Relaxed structures from a DFT study of an ordered monolayer of the alcohol C12H26O (R-OH → RO* + ½ H2, R = dodecyl) on bare Co(0001)

They can include metastable forms, forms that only their symmetry keeps from distorting, and reference structures, such as a clean host or a free molecule. Many lattices were held, and may come from another functional. Learned potentials proposed many of the starting structures, and made any amorphous part.

A slab (24 C, 28 Co, 50 H and 2 O atoms, net moment 45.9 μB), relaxed in rev-vdW-DF2 with the first 14 atoms held:
104
Lattice="-8.6217 -2.1333 0 0 -4.2666 0 0 0 42" pbc="T T F"
Co -6.158 -4.978 1
Co -3.695 -4.978 1
Co -7.39 -2.844 1
Co -4.927 -2.844 1
Co -2.463 -2.844 1
Co 0 -2.844 1
Co -1.232 -0.711 1
Co -7.39 -5.689 3.001
Co -6.158 -3.556 3.001
Co -3.695 -3.555 3.001
Co -1.232 -3.555 3.001
Co -4.927 -1.422 3.001
Co -2.463 -1.422 3.001
Co 0 -1.422 3.001
Co -8.61 -4.973 5.02
Co -6.146 -4.978 5.037
Co -3.686 -4.972 5.045
Co -7.39 -2.835 5.031
Co -4.932 -2.847 5.043
Co -2.471 -2.831 5.033
Co -1.236 -0.724 5.001
Co -1.232 -3.594 6.902
Co -7.393 -5.672 6.993
Co -6.179 -3.545 6.993
Co -3.689 -3.546 6.996
Co -4.901 -1.422 6.994
Co -2.432 -1.414 7.042
Co -0.023 -1.416 6.973
O -7.487 -4.264 8.412
O -3.697 -2.17 8.435
C -8.083 -4.294 9.717
H -0.361 -2.802 9.656
H -4.995 -2.882 9.85
C -4.055 -2.299 9.817
H -8.42 -3.268 9.973
H -2.619 -3.877 10.152
H -4.272 -1.289 10.209
H -6.7 -5.775 10.408
C -2.998 -2.98 10.682
C -7.135 -4.825 10.769
H -2.139 -2.3 10.823
H -6.299 -4.117 10.906
H -4.41 -4.106 11.868
H -8.605 -5.861 11.955
C -3.605 -3.367 12.038
C -7.862 -5.053 12.092
H -8.442 -4.148 12.364
H -4.102 -2.48 12.476
H -2.061 -0.511 12.624
H -6.257 -1.971 12.921
C -2.631 -3.937 13.072
C -6.925 -5.413 13.241
H -1.884 -3.168 13.341
H -6.267 -4.552 13.462
H -4.032 -5.25 14.073
C -3.343 -4.426 14.338
H -8.29 -2.453 14.279
C -7.662 -5.837 14.507
H -3.986 -3.611 14.726
H -8.364 -5.036 14.813
H -1.718 -1.401 15.055
H -5.985 -2.65 15.333
C -2.404 -0.626 15.453
C -6.73 -1.9 15.669
H -1.76 -4.049 15.766
H -6.151 -5.265 15.946
H -3.743 -2.06 16.369
H -8.031 -3.347 16.606
C -3.138 -1.185 16.674
C -7.462 -2.441 16.893
H -3.864 -4.698 17.039
H -8.219 -5.969 17.226
H -1.466 -2.318 17.455
H -5.762 -3.491 17.716
C -2.211 -1.585 17.823
C -6.535 -2.774 18.059
H -1.63 -0.701 18.148
H -5.986 -1.862 18.365
H -3.508 -3.077 18.705
H -7.807 -4.275 18.956
C -2.949 -2.177 19.024
C -7.265 -3.361 19.265
H -3.716 -1.455 19.37
H -8.044 -2.648 19.602
H -1.269 -3.261 19.857
H -5.563 -4.402 20.097
C -2.037 -2.538 20.197
C -6.341 -3.688 20.435
H -1.48 -1.638 20.521
H -5.797 -2.773 20.738
H -3.342 -4.027 21.058
H -7.613 -5.184 21.334
C -2.793 -3.126 21.388
C -7.069 -4.273 21.645
H -3.566 -2.405 21.714
H -7.844 -3.558 21.98
H -1.123 -4.209 22.283
H -5.361 -5.322 22.508
C -1.897 -3.479 22.574
C -6.138 -4.599 22.811
H -1.381 -2.587 22.964
H -5.623 -3.695 23.175
H -2.478 -3.919 23.399
H -6.689 -5.037 23.659

A slab (24 C, 28 Co, 50 H and 2 O atoms, net moment 46.1 μB), relaxed in rev-vdW-DF2 with the first 14 atoms held:
104
Lattice="-8.6217 -2.1333 0 0 -4.2666 0 0 0 42" pbc="T T F"
Co -6.158 -4.978 1
Co -3.695 -4.978 1
Co -7.39 -2.844 1
Co -4.927 -2.844 1
Co -2.463 -2.844 1
Co 0 -2.844 1
Co -1.232 -0.711 1
Co -7.39 -5.689 3.001
Co -6.158 -3.556 3.001
Co -3.695 -3.555 3.001
Co -1.232 -3.555 3.001
Co -4.927 -1.422 3.001
Co -2.463 -1.422 3.001
Co 0 -1.422 3.001
Co -6.165 -4.969 5.034
Co -3.698 -4.99 4.99
Co -2.439 -2.857 5.017
Co -4.934 -2.843 5.018
Co -7.406 -2.843 5.069
Co -0.003 -2.842 5.065
Co -1.221 -0.705 5.052
Co -3.696 -3.587 6.897
Co -2.501 -1.474 6.927
Co -7.362 -5.619 7.016
Co -6.148 -3.517 7.007
Co -4.903 -1.406 6.967
Co -1.246 -3.585 7.055
Co -0.022 -1.446 7.064
O -6.054 -2.108 8.411
O -0.867 -0.488 8.608
H -2.543 -1.726 8.999
C -1.873 -0.974 9.511
H -2.526 -4.394 9.802
H -4.642 -2.767 9.76
C -5.549 -2.129 9.756
H -5.237 -5.366 10.026
H -6.975 -3.612 10.339
H -0.624 -2.472 10.413
C -6.573 -2.662 10.737
C -1.27 -1.634 10.741
H -7.424 -1.959 10.786
H -0.619 -0.899 11.244
H -2.916 -2.948 11.271
C -2.33 -2.129 11.729
H -3.056 -1.317 11.932
H -5.116 -3.589 12.036
C -5.964 -2.883 12.123
H -5.531 -1.935 12.502
H -7.418 -4.354 12.739
H -0.958 -3.377 12.844
C -6.961 -3.431 13.143
C -1.73 -2.609 13.052
H -7.792 -2.71 13.268
H -1.196 -1.768 13.531
H -3.246 -4.061 13.591
C -2.748 -3.178 14.038
H -3.551 -2.434 14.209
H -5.506 -4.444 14.38
C -6.345 -3.733 14.508
H -5.898 -2.809 14.927
H -7.794 -5.231 15.076
H -1.3 -4.286 15.205
C -2.128 -3.57 15.38
C -7.344 -4.316 15.507
H -8.181 -3.604 15.646
H -1.662 -2.678 15.84
H -3.576 -5.087 15.918
C -3.12 -4.182 16.367
H -3.955 -3.474 16.53
H -5.891 -5.354 16.724
C -6.732 -4.649 16.866
H -6.288 -3.734 17.305
H -8.173 -6.165 17.412
H -1.657 -0.982 17.556
C -2.499 -4.546 17.716
C -7.729 -5.253 17.855
H -8.57 -4.548 18.005
H -2.054 -3.64 18.17
H -3.946 -1.8 18.237
C -3.497 -0.895 18.693
H -4.336 -4.456 18.845
H -6.268 -2.036 19.052
C -7.107 -5.598 19.208
H -6.658 -4.686 19.647
H -8.543 -2.85 19.765
H -2.074 -1.984 19.913
C -2.903 -1.262 20.053
C -8.092 -6.206 20.205
H -0.311 -3.369 20.366
H -2.447 -4.631 20.511
H -4.403 -2.736 20.532
C -3.939 -1.852 21.009
H -4.755 -5.386 21.144
H -6.635 -3.006 21.392
C -7.463 -2.291 21.554
H -7 -5.652 21.989
H -0.309 -1.661 22.142
H -2.579 -2.996 22.277
C -3.38 -2.244 22.375
C -8.461 -2.884 22.547
H -0.647 -4.302 22.775
H -2.956 -1.373 22.899
H -4.163 -2.675 23.019
H -7.976 -3.151 23.499

A slab (24 C, 28 Co, 50 H and 2 O atoms, net moment 46.1 μB), relaxed in rev-vdW-DF2 with the first 14 atoms held:
104
Lattice="-8.6217 -2.1333 0 0 -4.2666 0 0 0 42" pbc="T T F"
Co -6.158 -4.978 1
Co -3.695 -4.978 1
Co -7.39 -2.844 1
Co -4.927 -2.844 1
Co -2.463 -2.844 1
Co 0 -2.844 1
Co -1.232 -0.711 1
Co -7.39 -5.689 3.001
Co -6.158 -3.556 3.001
Co -3.695 -3.555 3.001
Co -1.232 -3.555 3.001
Co -4.927 -1.422 3.001
Co -2.463 -1.422 3.001
Co 0 -1.422 3.001
Co -8.615 -4.987 5.038
Co -6.16 -4.968 5.04
Co -3.688 -4.991 5.008
Co -4.932 -2.845 5.023
Co -2.445 -2.842 5.027
Co -1.234 -0.713 5.034
Co -7.393 -2.842 5.06
Co -3.699 -3.571 6.907
Co -7.356 -5.629 7.03
Co -8.617 -3.591 6.986
Co -1.226 -3.574 6.997
Co -6.147 -3.521 7.021
Co -2.51 -1.474 7.016
Co -4.904 -1.42 6.973
O -1.249 -0.753 8.368
O -6.115 -2.102 8.472
H -4.848 -5.116 9.54
C -5.475 -1.747 9.717
C -0.96 -0.79 9.77
H -0.018 -0.238 9.908
H -4.795 -2.576 9.998
H -2.444 -3.54 10.144
H -0.781 -1.845 10.054
H -7.215 -5 10.437
C -2.05 -4.446 10.645
C -6.466 -5.716 10.828
H -2.895 -0.883 10.75
H -7.004 -2.372 11.112
H -5.242 -4.198 11.767
H -0.703 -3.294 11.871
C -1.462 -4.086 12.015
C -5.778 -5.122 12.058
H -5.002 -1.556 12.424
H -0.908 -0.692 12.417
H -3.108 -2.822 12.639
H -7.532 -4.116 12.825
C -2.47 -3.622 13.065
C -6.749 -4.807 13.196
H -3.152 -4.454 13.321
H -7.279 -5.732 13.497
H -5.54 -3.265 14.113
H -1.17 -2.224 14.081
C -1.789 -3.105 14.335
C -6.071 -4.188 14.417
H -1.079 -3.872 14.705
H -5.288 -4.878 14.788
H -3.501 -2.01 15.085
H -7.826 -3.182 15.186
C -2.753 -2.736 15.463
C -7.037 -3.866 15.556
H -3.328 -3.633 15.765
H -7.562 -4.791 15.867
H -1.507 -1.228 16.389
H -5.828 -2.312 16.451
C -2.051 -2.145 16.686
C -6.35 -3.236 16.766
H -1.274 -2.853 17.038
H -5.556 -3.919 17.13
H -3.786 -1.13 17.491
H -8.098 -2.235 17.558
C -2.995 -1.822 17.844
C -7.3 -2.915 17.918
H -7.817 -3.841 18.238
H -3.521 -2.744 18.158
H -1.769 -4.544 18.737
H -6.083 -5.623 18.796
C -2.286 -1.205 19.05
C -6.598 -2.282 19.118
H -1.487 -1.892 19.392
H -5.797 -2.962 19.47
H -8.333 -5.545 19.937
H -4.016 -4.472 19.886
C -3.216 -0.894 20.223
C -7.534 -1.964 20.284
H -3.731 -1.82 20.54
H -8.05 -2.889 20.603
H -1.973 -3.624 21.094
H -6.302 -4.684 21.154
C -2.491 -4.545 21.42
C -6.817 -5.606 21.481
H -6.018 -2.026 21.821
H -1.693 -0.969 21.752
H -8.549 -4.597 22.347
H -4.216 -3.537 22.3
C -3.411 -4.228 22.599
C -7.746 -5.29 22.653
H -8.228 -6.203 23.037
H -3.889 -5.142 22.989
H -2.857 -3.758 23.427
H -7.199 -4.821 23.486

A slab (12 C, 16 Co, 25 H and 1 O atoms, net moment 26.6 μB), relaxed in rev-vdW-DF2 with the first 8 atoms held:
54
Lattice="2.4633 4.2666 0 -4.9267 0 0 0 0 42" pbc="T T F"
Co -2.463 1.422 1
Co 0 1.422 1
Co -1.232 3.555 1
Co 1.232 3.555 1
Co -3.695 0.711 3.001
Co -1.232 0.711 3.001
Co -2.463 2.844 3.001
Co 0 2.844 3.001
Co -2.459 1.424 5.019
Co 0 1.415 5.027
Co -1.237 3.562 5.028
Co 1.245 3.563 5.03
Co 0.008 2.848 6.904
Co -3.68 0.727 6.997
Co -1.248 0.724 7.022
Co -2.452 2.828 7.013
O -4.902 0.005 8.393
C -4.633 0.007 9.802
H -3.534 0.05 9.931
H -2.384 2.151 9.908
H -0.136 0.932 10.234
C -2.714 3.034 10.491
H 1.106 3.04 10.454
C -2.21 2.937 11.931
H -1.103 2.987 11.925
H -2.332 0.783 12.051
H -2.547 3.818 12.512
H -3.738 1.619 12.723
C -2.633 1.662 12.655
H -0.92 1.609 13.97
C -2.023 1.546 14.052
H 0.356 3.655 14.165
H -2.327 2.419 14.662
C -2.395 0.26 14.785
H -3.497 0.202 14.891
H -0.641 0.198 16.05
C -1.742 0.14 16.161
H 0.642 2.248 16.281
H -2.026 1.013 16.78
C 0.357 3.121 16.9
H -0.744 3.063 17.01
H -2.814 3.054 18.164
C 1.011 3.005 18.276
H -4.009 0.847 18.41
H 0.733 3.883 18.889
C 0.635 1.726 19.022
H -0.467 1.676 19.125
H -2.548 1.644 20.296
C -3.649 1.611 20.404
H -1.316 3.708 20.572
H 1.007 2.497 21.006
C -4.054 0.341 21.147
H -0.218 0.309 21.306
H -3.57 0.271 22.134

A slab (12 C, 16 Co, 25 H and 1 O atoms, net moment 26.6 μB), relaxed in rev-vdW-DF2 with the first 8 atoms held:
54
Lattice="-4.9267 0 0 0 -4.2666 0 0 0 42" pbc="T T F"
Co -2.463 -2.844 1
Co 0 -2.844 1
Co -3.695 -0.711 1
Co -1.232 -0.711 1
Co -3.695 -3.555 3.001
Co -1.232 -3.555 3.001
Co -2.463 -1.422 3.001
Co 0 -1.422 3.001
Co -2.462 -2.86 5.007
Co -0.001 -2.836 5.048
Co -3.7 -0.707 5.031
Co -1.227 -0.704 5.035
Co -2.463 -1.459 6.916
Co -3.671 -3.555 7.006
Co -1.252 -3.544 7.023
Co -4.926 -1.413 7.004
O -4.915 -4.248 8.403
C -4.767 -4.041 9.814
H -1.739 -3.073 9.936
H -4.139 -3.14 9.959
H -4.22 -0.64 10.237
H -1.774 -0.51 10.441
C -1.18 -3.845 10.502
C -0.995 -3.404 11.955
H -0.34 -2.511 11.977
H -2.854 -2.311 12.079
H -0.456 -4.188 12.524
H -2.952 -3.966 12.698
C -2.303 -3.07 12.669
H -1.434 -1.651 14.049
C -2.089 -2.543 14.088
H -3.948 -1.446 14.198
H -1.536 -3.298 14.682
C -3.386 -2.183 14.807
H -4.033 -3.079 14.872
H -2.525 -0.711 16.139
C -3.166 -1.612 16.207
H -0.111 -0.535 16.314
H -2.595 -2.342 16.815
C -4.463 -1.257 16.929
H -0.172 -2.16 17.005
H -3.613 -4.031 18.244
C -4.245 -0.67 18.322
H -1.193 -3.864 18.436
H -3.666 -1.389 18.934
C -0.616 -0.32 19.047
H -1.25 -1.225 19.12
C -0.399 -4.004 20.443
H -4.688 -3.105 20.366
H -2.284 -2.917 20.57
H -4.755 -0.462 21.054
C -1.702 -3.649 21.155
H -2.335 -0.274 21.291
H -1.519 -3.212 22.15

A slab (12 C, 16 Co, 25 H and 1 O atoms, net moment 26.7 μB), relaxed in rev-vdW-DF2 with the first 8 atoms held:
54
Lattice="-4.9267 0 0 0 -4.2666 0 0 0 42" pbc="T T F"
Co -2.463 -2.844 1
Co 0 -2.844 1
Co -3.695 -0.711 1
Co -1.232 -0.711 1
Co -3.695 -3.555 3.001
Co -1.232 -3.555 3.001
Co -2.463 -1.422 3.001
Co 0 -1.422 3.001
Co -2.464 -2.859 5.039
Co 0 -2.849 5.036
Co -3.703 -0.707 5.036
Co -1.225 -0.707 5.035
Co -2.466 -1.399 6.929
Co -3.654 -3.582 7.03
Co -1.277 -3.586 7.031
Co -0.003 -1.427 6.987
O -0.004 -2.847 8.371
H -1.666 -1.386 9.74
C -4.885 -2.678 9.793
H -4.109 -1.923 10.013
H -4.567 -3.64 10.245
H -2.033 -3.056 10.222
C -1.301 -2.238 10.351
C -1.191 -1.823 11.819
H -2.994 -0.633 11.827
H -0.482 -0.977 11.902
H -0.746 -2.649 12.41
H -3.215 -2.283 12.43
C -2.522 -1.421 12.448
H -4.218 -4.048 13.914
C -2.375 -0.911 13.881
H -1.701 -0.033 13.888
H -1.869 -1.684 14.494
C -3.699 -0.535 14.54
H -4.364 -1.421 14.561
H -2.883 -3.358 15.927
C -3.534 -4.253 15.956
H -0.474 -3.162 16.007
C -4.854 -3.895 16.634
H -2.995 -0.73 16.576
H -0.573 -0.527 16.68
C -4.673 -3.323 18.038
H -4.033 -2.421 17.986
H -1.618 -2.241 18.117
H -4.115 -4.051 18.658
C -1.058 -2.971 18.735
H -1.699 -3.871 18.791
C -0.86 -2.395 20.138
H -0.209 -1.505 20.073
H -2.737 -1.292 20.232
H -0.31 -3.129 20.756
C -2.169 -2.024 20.829
H -2.812 -2.909 20.964
H -1.993 -1.581 21.822

A slab (12 C, 20 Co, 25 H and 1 O atoms, net moment 32.9 μB), relaxed in rev-vdW-DF2 with the first 10 atoms held:
58
Lattice="-6.1583 -2.1333 0 0 -4.2666 0 0 0 42" pbc="T T F"
Co -3.695 -4.978 1
Co -4.927 -2.844 1
Co -2.463 -2.844 1
Co 0 -2.844 1
Co -1.232 -0.711 1
Co -4.927 -5.689 3.001
Co -3.695 -3.555 3.001
Co -1.232 -3.555 3.001
Co -2.463 -1.422 3.001
Co 0 -1.422 3.001
Co -3.701 -4.983 5.012
Co -2.447 -2.85 5.016
Co -4.922 -2.838 5.043
Co -1.226 -0.703 5.048
Co -6.156 -4.973 5.06
Co -3.664 -3.584 6.94
Co -2.485 -1.45 6.939
Co -4.891 -5.674 7.026
Co -6.156 -3.532 7.001
Co -1.26 -3.542 7.054
O -6.136 -6.388 8.411
H -4.453 -3.699 9.634
C -6.028 -2.26 9.838
H -3.892 -2.04 9.884
C -4.65 -2.776 10.219
H -0.665 -0.823 10.171
H -0.068 -3.403 10.295
H -2.858 -4.457 11.415
C -4.486 -3.064 11.71
H -2.34 -2.8 11.746
H -5.232 -3.818 12.032
C -3.081 -3.57 12.042
H -4.699 -2.152 12.302
H -1.252 -1.042 13.201
C -2.886 -3.925 13.515
H -0.74 -3.652 13.548
H -3.625 -4.698 13.808
C -1.479 -4.427 13.833
H -3.111 -3.04 14.141
H -5.796 -4.035 15.001
H -5.298 -2.373 15.348
C -1.284 -0.528 15.304
C -6.033 -3.154 15.63
H -2.018 -1.309 15.586
H -1.521 -3.916 15.935
H -4.196 -4.887 16.822
C -5.848 -3.517 17.103
H -3.705 -3.223 17.165
C -4.442 -4.004 17.444
H -0.424 -2.165 17.381
H -6.093 -2.637 17.729
H -2.59 -1.466 18.663
C -4.266 -4.36 18.921
H -2.108 -4.06 19.023
H -4.999 -5.142 19.195
C -2.854 -4.839 19.254
H -4.516 -3.478 19.54
H -2.749 -5.098 20.319

A slab (12 C, 20 Co, 25 H and 1 O atoms, net moment 32.9 μB), relaxed in rev-vdW-DF2 with the first 10 atoms held:
58
Lattice="-6.1583 -2.1333 0 0 -4.2666 0 0 0 42" pbc="T T F"
Co -3.695 -4.978 1
Co -4.927 -2.844 1
Co -2.463 -2.844 1
Co 0 -2.844 1
Co -1.232 -0.711 1
Co -4.927 -5.689 3.001
Co -3.695 -3.555 3.001
Co -1.232 -3.555 3.001
Co -2.463 -1.422 3.001
Co 0 -1.422 3.001
Co -3.7 -4.982 5.009
Co -2.447 -2.85 5.015
Co -4.924 -2.838 5.042
Co 0 -2.839 5.06
Co -1.227 -0.703 5.051
Co -3.666 -3.585 6.936
Co -2.487 -1.448 6.938
Co -4.895 -5.673 7.016
Co -6.155 -3.534 7.008
Co -1.264 -3.541 7.052
O -6.134 -6.38 8.407
H -3.845 -1.956 9.677
H -4.407 -3.631 9.755
C -5.969 -2.154 9.834
H -6.155 -5.401 10.227
C -4.569 -2.623 10.19
H -0.586 -0.694 10.25
H -2.148 -2.422 11.41
H -2.681 -4.095 11.611
C -4.279 -2.635 11.688
C -2.843 -3.066 11.988
H -4.452 -1.625 12.109
H -4.986 -3.309 12.212
H -0.354 -2.79 13.149
H -0.881 -4.452 13.443
C -2.482 -2.993 13.469
C -1.042 -3.404 13.765
H -2.648 -1.96 13.834
H -3.175 -3.632 14.053
H -4.693 -5.195 14.92
C -0.666 -3.255 15.238
H -5.221 -2.579 15.263
H -0.829 -2.204 15.549
C -5.384 -5.789 15.552
H -1.357 -3.861 15.857
H -2.883 -1.132 16.735
C -5.019 -5.596 17.023
H -3.412 -2.782 17.083
H -5.183 -4.537 17.303
C -3.582 -1.723 17.361
H -5.715 -6.184 17.652
H -1.08 -1.32 18.562
C -3.234 -1.521 18.836
H -1.605 -2.97 18.953
H -3.413 -4.731 19.108
C -1.793 -1.904 19.168
H -3.932 -2.115 19.458
H -1.555 -1.728 20.228

A slab (12 C, 20 Co, 25 H and 1 O atoms, net moment 32.9 μB), relaxed in rev-vdW-DF2 with the first 10 atoms held:
58
Lattice="-6.1583 -2.1333 0 0 -4.2666 0 0 0 42" pbc="T T F"
Co -3.695 -4.978 1
Co -4.927 -2.844 1
Co -2.463 -2.844 1
Co 0 -2.844 1
Co -1.232 -0.711 1
Co -4.927 -5.689 3.001
Co -3.695 -3.555 3.001
Co -1.232 -3.555 3.001
Co -2.463 -1.422 3.001
Co 0 -1.422 3.001
Co -6.153 -4.973 5.041
Co -3.679 -4.982 5.017
Co -4.932 -2.85 5.01
Co -2.464 -2.835 5.048
Co -1.231 -0.708 5.058
Co -4.896 -5.72 6.938
Co -3.717 -3.582 6.942
Co -6.12 -3.541 7.02
Co -1.229 -3.529 6.995
Co -2.494 -1.407 7.062
O -1.177 -2.126 8.404
H -6.083 -5.108 9.79
H -2.378 -3.901 9.783
C -0.864 -2.387 9.787
H -3.645 -1.778 10.243
H -0.664 -1.417 10.278
C -1.977 -3.149 10.492
C -3.103 -2.289 11.064
H -4.617 -3.821 11.261
H -1.519 -3.718 11.323
H -2.66 -1.494 11.692
C -4.078 -3.108 11.911
H -5.621 -5.86 12.012
H -3.499 -3.729 12.623
C -5.074 -2.262 12.702
H -0.494 -1.606 12.824
H -4.517 -1.592 13.385
C -6.073 -3.09 13.51
H -1.426 -3.684 13.682
H -5.52 -3.78 14.176
C -0.88 -4.382 14.344
H -2.44 -1.609 14.444
H -0.303 -3.742 15.039
C -1.885 -0.948 15.139
H -3.448 -3.724 15.241
H -1.341 -1.624 15.826
C -2.881 -4.373 15.937
H -4.403 -1.635 16.103
H -2.329 -3.686 16.605
C -3.861 -5.202 16.767
H -5.413 -3.705 16.828
C -4.869 -4.352 17.541
H -3.294 -1.57 17.475
H -0.285 -3.724 17.711
H -4.323 -3.665 18.212
C -5.871 -5.169 18.355
H -0.434 -2.383 18.874
H -5.363 -5.779 19.119
